When TaPt [#38] is calculated with AM05, the electronic DOS in a window of about ±0.2 eV centered on the Fermi energy is 0.812 states/eV per atom.
When Ca2AlN4 [#139] is calculated with rMS-RPBEl, the electronic DOS in a window of about ±0.2 eV centered on the Fermi energy is 0.843 states/eV per atom.
When LuMoO4Br [P-1] (-0.8% uniaxial strain along [001]) is calculated with HSE06, the lowest zone-center optical phonon frequency (negative if imaginary) is 49.02 cm^-1.
When CaMgAsO4F [#15] (pressurized to 4 GPa) is calculated with RS-DDH, the computed minimum direct band gap is 8.202 eV.